We ran DD-r²SCAN on the Ca-P pair (Ca_{Ga}–P_{N}) in wurtzite GaN (total magnetic moment 1 μB for q = +2 and 0 μB for q = +1, metastable configuration at q = +1) (remark: it has rearranged away from the named sites; one charge is never the lowest (negative U); such values missed their lab check) and found that its emission linewidth at 0 K for electron capture by the +2 charge state is 0.41 eV.
We ran r2SCAN meta-GGA on an O atom (bonded to 3 In and 2 Zn at 2.06 to 2.51 Å) in a-InGaZnO (In:Ga:Zn = 3:2:1) (quenched, defect-free, sample ID 6) (remark: such values missed their lab check; a learned potential made the glass; the sign means little, as η is near 1) and found that its electric quadrupole coupling constant C_Q of the O-17 nucleus is -1.28 MHz and its EFG tensor asymmetry is 0.93.
When W substituting for Sn (W_{Sn}) in rutile SnO2 (charge +1, spin 1/2, about D2h symmetry, nucleus: Sn with 6 O at 2.06 to 2.11 Å, 3.73 Å from the atom with the most spin, mean of 4 alike) is calculated with DD-PBE0 on HSE06 geometries (remark: sensitive to the k-mesh; the isotropic part lacks core polarization), the isotropic ¹¹⁹Sn hyperfine coupling constant A_iso is -204 MHz and the anisotropic part (A∥ − a)/2 of the ¹¹⁹Sn hyperfine interaction is -5.39 MHz.
We ran r²SCAN on r²SCAN+rVV10 geometries on a surface Pt atom (bonded to 9 Pt, and to C of the adsorbate; 0.2 Å above the adsorbate-free surface's top heavy atom; one of 2 alike) beside intact adsorbed C2H4 on uncovered (111) face of platinum (surface coverage 0.94 nm⁻²) and found that its ground-state Bader charge of Pt is 0.05 e and its QTAIM charge of Pt in the presence of the core hole, including the hole's charge is 0.08 e.
We ran PBEsol ΔSCF on r²SCAN geometries on Si on As's site next to Si on As's site in zinc-blende GaAs (F-43m) (charge 0, atom: As with 4 Ga at 2.43 to 2.47 Å, 4.0 Å from the defect) (remark: such values missed their lab check; the ground state's spin is unsure; one k-point can split like atoms by about 0.3 eV; less sure, as charge may have moved towards the hole) and found that its As 3d binding energy shift with respect to the pristine bulk is -0.21 eV.
We ran DD-r²SCAN on Cr substituting for Ge (Cr_{Ge}) in rutile GeO2 (P42/mnm) (charge-state-specific ground-state geometry) (remark: not checked against measurements) and found that its charge-state -1 relaxation volume, Fermi level pinned to the valence band edge is 3.5 Å³ and its charge-state -1 relaxation volume, Fermi level pinned to the conduction band edge is -4.9 Å³.
When the ligand redistribution HfH2Cl2(g) + AlH3(g) → HfH3Cl(g) + AlH2Cl(g) is calculated with collision-limit rate theory on r²SCAN-D4//ωB97X-D3(BJ) (remark: not checked against measurements; no saddle was found, and the real rate may be far lower; the pair may be trapped as a complex), the decadic logarithm of an upper limit on the reaction rate constant in cm³ per molecule per second at 100 °C in the high-pressure limit is -17.1, the decadic logarithm of an upper limit on the reaction rate constant in cm³ per molecule per second at 200 °C in the high-pressure limit is -15.3, the decadic logarithm of an upper limit on the reaction rate constant in cm³ per molecule per second at 300 °C in the high-pressure limit is -14.1 and the decadic logarithm of an upper limit on the reaction rate constant in cm³ per molecule per second at 400 °C in the high-pressure limit is -13.3.
We ran r²SCAN+rVV10 on r²SCAN geometries on the recoil ejection of Ge from the surface of initially bare Ge(100), with buckled dimers (p(2×2)), then modified (added O: 1.6 per nm²) (kick along the outward normal to the Ge atom, which has 3 Ge-Ge and 2 Ge-O bonds to the surface and lies 0.82 Å below the highest atom, 1.28 nm² cell at 0 K) (remark: the same calculation in r2SCAN missed its lab check on differences between elements' cohesive energies) and found that its frozen-geometry removal energy E_rem of neutral Ge is 8.02 eV.
We ran DFT (PBEsol) on BN (P63mc) (wurtzite structure, in tension along [0001], other stresses relaxed) (remark: not checked against measurements) and found that its nominal tensile strain at the stress maximum is 10 %.
We ran r²SCAN+rVV10 on the etch step (*O)3SiF + HF(g) + H2O(g) → (*O)2SiF2 + *OH + H2O(g) (HF breaking the Si-O back bond, with H2O as the proton's relay; biaxially strained by +2%) on α-cristobalite SiO2(101) at a single-silanol coverage of 4.9 groups/nm² (supercell cross-section 1.70 nm²) and found that its d(Si–F) of the new bond in the product is 1.58 Å and its d(O–H) of the new bond in the product is 0.96 Å.
We ran PBEsol on r²SCAN geometries on Si on Zr's site (3.5 Å into the orthorhombic Hf0.5Zr0.5O2 from the electrode's outer plane that the polarization points towards; nearest its centre are Si at 0.0 Å, O at 1.6 Å and O at 1.6 Å) in a stack of W(001)/orthorhombic Hf0.5Zr0.5O2/W(001) stack with 6.0 extra O atoms per nm² (remark: atoms' shifts narrowly missed their lab check; one small model of the interface; the stack has a lower, rebuilt form; atoms move off their sites) and found that its defect-induced initial-state W 4f core-level shift for one atom 3.6 Å from the defect center is 0.20 eV and its defect-induced initial-state Zr 3d core-level shift for one atom 3.6 Å from the defect center is 0.15 eV.
We ran HSE06 on r²SCAN geometries on an H atom (neighbours In at 1.92 Å (which has 4 O), In at 2.03 Å (4 O); nearest O at 2.63 and 2.65 Å) at an O vacancy holding one H (charge +1; as H on metal; the missing O was bonded to 3 In and 1 Zn; nearest metals In at 2.1 Å, Zn at 2.4 Å, In at 2.6 Å, In at 2.7 Å and In at 3.0 Å) in amorphous In-Zn-O with In:Zn = 2:1 (remark: such values missed their lab check, which had only other elements; a learned potential made the glass; includes a lasting rearrangement of the glass) and found that its NQCC C_Q for ²H is 0.044 MHz and its EFG tensor asymmetry is 0.42.
We ran r²SCAN with a full core hole on an O atom (neighbours Ga at 1.83 Å (which has 4 O), Ga at 1.83 Å (4 O), Zn at 2.05 Å (5 O)) in amorphous Ga-Zn-O with Ga:Zn = 1:1 (melt-quench model no. 1, without defects, 1 eV smearing, energy calibration from the experimental ZnO peak position) (remark: not checked against measurements; a learned potential made the glass) and found that its X-ray absorption cross-section σ at O K-edge peak 1 of 3 is 1.18 Mb, its O K-edge XAS intensity at the top of peak 2 of 3 (as a cross section) is 0.80 Mb and its σ_abs at the 3rd of 3 O K-edge peaks is 0.58 Mb.
When the F-Mg pair (F_{O}–Mg_{Al}) in theta-Al2O3 (charge -1, spin 1/2, on the O site with 3 Al at a mean 1.83 Å and the Al site with 6 O at a mean 1.93 Å, about C1 symmetry, nucleus: Al with 4 O at 1.74 to 1.84 Å, 2.63 Å from the atom with the most spin) is calculated with HSE06 hybrid DFT (remark: this charge is never the stable one; the isotropic part lacks core polarization), the smallest-magnitude principal component of A(²⁷Al) is 147 MHz, the intermediate-magnitude principal value of the ²⁷Al hyperfine tensor is 147 MHz and the principal ²⁷Al hyperfine coupling of largest magnitude is 188 MHz.
When an In atom (bonded to 6 O; 4.00 Å from the defect) at an O vacancy holding two H (charge 0; as two H on metals; the missing O was bonded to 4 In; nearest metals In at 2.2 Å, In at 2.2 Å, In at 2.3 Å, In at 2.4 Å and Ga at 3.7 Å) in amorphous In-Ga oxide (In:Ga = 2:1) is calculated with r2SCAN meta-GGA (remark: such values missed their lab check, which had only other elements; a learned potential made the glass), the ¹¹⁵In C_Q is -205 MHz and the EFG tensor asymmetry is 0.63.
When substitutional Mn at the Al site of the Σ5 (210)[001] symmetric tilt grain boundary in CsCl-type RuAl (1 solute atom per 1.19 nm²) is calculated with RPBE (remark: not checked against measurements), the Rice-Wang ΔW_sep per solute, most favorable free-surface site on either side of the fracture (< 0 embrittling) is 0.11 eV.
When the reaction Ir(hfac)(CO)2* → Ir(hfac)(CO)* + CO* on Ir(111) precovered with 11.2 Al per nm² (1.61 nm² cell, hfac: hexafluoroacetylacetonate) is calculated with harmonic transition-state theory on r²SCAN+rVV10//rev-vdW-DF2 (remark: the same calculation in rev-vdW-DF2 missed its lab check on clean surfaces' barriers; the surface itself rearranges; the search may have missed a lower arrangement of the layer; may be too fast, as any rise to the separated fragments isn't counted), the log10 of the reaction probability per gas-surface collision at 300 °C is 0.0.
We ran PBE0-D3(BJ)/SMD//B3LYP-D4 on the aqueous cleavage of the W-O bond of WO2(OH)-OWO2OH (a cluster model of WO3) by H2O2 (keeping its O-O bond) (3 further explicit waters, etchant at 1 mol/L, an alternative to the lowest path found, a path on which the metal first binds the new group) (remark: this method missed its lab check; the metal has fewer neighbors than in many solids, so may react far more easily than its film; the metal may hold too few waters; ωB97M-V's barriers on metals are below measured ones; forms with a further bridge, which can be much lower, were left out) and found that its overall free-energy barrier ΔG‡ (25 °C, largest climb from the reactants or any earlier minimum) is 67.3 kJ mol⁻¹.
When the reaction S-S + H2 → S-H + H-S of one molecule with one S-S bond in amorphous-phase GeS2 (at one 2.05 Å bond picked for a low transition state and as typical, with the attacked S bonded to 1 S and 1 Ge, and the leaving S to 1 S and 1 Ge at an angle of 100° to the bond) is calculated with transition-state theory on r²SCAN+rVV10 (remark: not checked against measurements; a learned potential made the glass; other bonds change too; may be several orders of magnitude too high; no tunnelling or back reaction), the intrinsic rate constant at 25 °C with the molecule in place at the bond (log10 of the value in s⁻¹) is -21.1.
When H3PO4-induced splitting of Hf(OH)3-OHf(OH)3 (HfO2 model cluster) at its Hf–O bond under aqueous conditions (2 additional explicit water molecules, 1 M etchant, pathway in which the metal first binds the incoming group) is calculated with ωB97M-V/SMD//B3LYP-D4 (remark: this method missed its lab check; the metal has fewer neighbors than in many solids, so may react far more easily than its film; the metal may hold too few waters; ωB97M-V's barriers on metals are below measured ones; forms with a further bridge, which can be much lower, were left out), the overall free-energy barrier ΔG‡ (25 °C, largest climb from the reactants or any earlier minimum) is 52.0 kJ mol⁻¹ and the per-bond log10 TST rate (rate in s⁻¹) for 1 M etchant at T = 25 °C is 3.7.
We ran r²SCAN+rVV10//rev-vdW-DF2 on the sublimation CdBr2(s) → CdBr2(g) (layered structure, space group R-3m, 1 formula unit per primitive cell) (remark: the same calculation in rev-vdW-DF2 missed its lab check on differences between like compounds; the volume may be wrong, to judge by measurements) and found that its energy of sublimation in the static-lattice approximation is 180.2 kJ mol⁻¹ and its Δ_subH at 298 K is 176.7 kJ mol⁻¹.
We ran r²SCAN molecular dynamics on the recoil ejection of Ga from the surface of reconstructed β-Ga2O3(010) surface, free of adsorbates (15.52 eV recoil of an Ga lying 0.29 Å below the topmost atom (4 Ga-O bonds to the surface) at 25° to the outward normal, random open azimuth, 1.37 nm² supercell, 0 K, one trajectory) and found that its normal translational energy En of Ga at time 82.35 fs is 3.69 eV, its normal translational energy En of Ga at time 99.75 fs is 3.06 eV, its normal translational energy En of Ga at time 118.31 fs is 2.60 eV and its normal translational energy En of Ga at time 137.75 fs is 2.37 eV.
When the removal of one surface atom as SiCl(g) on 3.7 HCl nm⁻² on initially bare 4H-SiC(11-20) (1.07 nm^2 surface supercell) is calculated with rev-vdW-DF2//r²SCAN+rVV10 (remark: not checked against measurements; an upper bound), the energy cost of removal at the easiest site found, with any ligands abstracted from the surface is 8.62 eV.
We ran HSE06 hybrid DFT on O vacancy close to the Ge(111)/GeO2 interface (d = 4.7 Å from interface 1 into a-GeO2, local coordination 2 × Ge) (remark: one site in one model) and found that its net magnetic moment (spin only) in charge state +2 is 0.00 Bohr magnetons and its shortest Ge–Ge internuclear distance across the vacancy with defect charge q = +2 is 5.02 Å.
When a surface Ti atom (bonded to 8 Si, and to Cl and Mo of the adsorbate; level with the adsorbate-free surface's top heavy atom; one of 2 alike) beside reacted MoCl5 (split into Cl3Mo (on Si and Ti) and 2 × Cl (on Ti)) on bare C54-phase TiSi2(001) (surface coverage 0.64 nm⁻²) is calculated with RPBE ΔSCF on r²SCAN+rVV10 geometries (remark: its lab check passed, but had no case like this; the thin slab distorts; the surface is metastable, as it has a lower form; may be in another magnetic state; other products may be lower; may include a change of magnetic state), the Ti 2p3/2 core-level shift with respect to the substrate line is 0.49 eV.
When an O atom (bonded to 2 In and 2 Ga; 3.81 Å from the defect) at interstitial H (charge -1; as H on metal; nearest metals Ga at 1.6 Å, In at 2.0 Å, Ga at 2.7 Å, In at 2.7 Å and Ga at 3.3 Å) in amorphous In-Ga-O with In:Ga = 1:1 is calculated with r2SCAN meta-GGA (remark: such values missed their lab check; a learned potential made the glass; usually not the lowest form at this charge), the electric quadrupole coupling constant C_Q of the O-17 nucleus is 3.62 MHz and the EFG tensor asymmetry is 0.51.
When the reaction Cu(hfac)(cod)* → Cu(cod)* + hfac* on Al-terminated θ-CuAl2(001) precovered with 1.6 CH3CH(CH2)CH3 per nm² (1.83 nm² cell, cod: 1,5-cyclooctadiene, hfac: hexafluoroacetylacetonate) is calculated with r²SCAN+rVV10//rev-vdW-DF2 (remark: the same calculation in rev-vdW-DF2 missed its lab check on clean surfaces' barriers; the layer has a lower arrangement that the search missed; the layer rearranges into a lower form than its reference; no saddle was found on the path), the barrier along the proposed path, relative to the gas-phase reactant is -3.64 eV.
We ran harmonic transition-state theory on rev-vdW-DF2 on RuCl4* → RuCl3* + Cl* on Ru(0001) precovered with 15.7 Zn/nm² (cell cross-section 1.02 nm^2) (remark: this method missed its lab check on clean surfaces' barriers; may be too fast, as any rise to the separated fragments isn't counted) and found that its base-10 logarithm of the forward reaction rate constant in s⁻¹ at 200 °C is 6.9, its base-10 logarithm of the forward reaction rate constant in s⁻¹ at 300 °C is 8.1, its base-10 logarithm of the forward reaction rate constant in s⁻¹ at 400 °C is 9.0 and its log10 of the reaction probability per gas-surface collision at 300 °C is 0.0.
We ran transition-state theory on PBEsol with r²SCAN+rVV10's prefactor on Mn_1 on Mo(211) (remark: the same calculation in r2SCAN+rVV10 missed its lab check on barriers) and found that its single-path hopping rate in the most favourable direction at 25 °C is 830000 s⁻¹, its single-path hopping rate in the most favourable direction at 100 °C is 1.7e+07 s⁻¹, its single-path hopping rate in the most favourable direction at 250 °C is 5.3e+08 s⁻¹ and its single-path hopping rate in the most favourable direction at 400 °C is 3.6e+09 s⁻¹.
When the 13 O atoms (those within 4 Å of the defect) at interstitial H (charge -1; as H on metal; nearest metals Zn at 1.6 Å, Zn at 1.8 Å, Zn at 3.0 Å, Zn at 3.6 Å and Ga at 3.7 Å) in a-InGaZnO (In:Ga:Zn = 3:1:2) is calculated with r2SCAN meta-GGA (remark: not checked against measurements; a learned potential made the glass; usually not the lowest form at this charge; includes a lasting rearrangement of the glass; without the cell's charged background, about 0.2 eV higher per unit of positive charge), the mean initial-state ΔEB(O 1s) relative to the same atoms with no defect is -0.11 eV.
We ran rev-vdW-DF2 on r²SCAN+rVV10 geometries on the reaction Si-Si + CH3OH → Si-OCH3 + H-Si of one molecule with one Si-Si bond in amorphous Si:H at 10 at.% H concentration (cell composition H12Si108) (for the bond with the lowest-lying transition state identified) (remark: barely checked against measurements; a learned potential made the glass; probably about 0.2 eV too low, to judge by coupled cluster on molecules; includes the molecule's move from another atom, where it may react more easily) and found that its activation energy relative to the molecule's lowest-energy state next to the bond is 0.85 eV.
We ran r²SCAN with a full core hole on an O atom (neighbours Ga at 1.80 Å (which has 4 O), Ga at 1.92 Å (4 O), In at 2.22 Å (6 O); 3.12 Å from the defect) at an O vacancy (charge 0; the missing O was bonded to 3 Ga; nearest metals Ga at 1.5 Å, Ga at 1.6 Å, Ga at 2.6 Å, In at 3.1 Å and Ga at 3.4 Å) in amorphous In-Ga oxide (In:Ga = 1:2) (remark: such values missed their lab check; a learned potential made the glass) and found that its E_onset(with defect) − E_onset(without defect) for the same atom's O K-edge absorption is -0.43 eV and its O K-edge XAS centroid shift vs. the same atom in the defect-free structure is 0.06 eV.